CuCo5O8 (R-3m) by r²SCAN+U → hole effective mass in the ab plane 3.5 m₀, hole effective mass along the c axis 1.6 m₀
As2Co8O16Te (P21/c, #14) by r²SCAN+U → hole effective mass along the c axis 4.7 m₀, m*h,b 38 m₀
B12ClH12Tl3 (R-3m, #166) by r²SCAN → hole effective mass in the ab plane 2.1 m₀, hole effective mass along the c axis 1.8 m₀
CoF6GaTl (C2, #5) by r²SCAN+U → hole mass 10° off [10−1] 15 m₀, m*h,b 50 m₀
Ag5RbS3 (P-62c, #190) by r²SCAN → hole effective mass in the ab plane 0.92 m₀, hole effective mass along the c axis 2.6 m₀
Cs2Gd6N2Te7 (C2/m) by r²SCAN+rVV10 → m*h,b 0.16 m₀, effective hole mass along a direction tilted 10° from the normal to the a–b plane 1.3 m₀, valence-band hole effective mass at an angle of 10° to a 2.4 m₀
O6Sc2Se (P321, #150) by r²SCAN → hole effective mass in the ab plane 7.1 m₀, hole effective mass along the c axis 8.6 m₀
HgFeHF6 (P1) by r²SCAN+U → hole mass 23° off [1−10] 2.5 m₀, hole mass 20° off [101] 3.7 m₀, hole mass 13° off [11−1] 16 m₀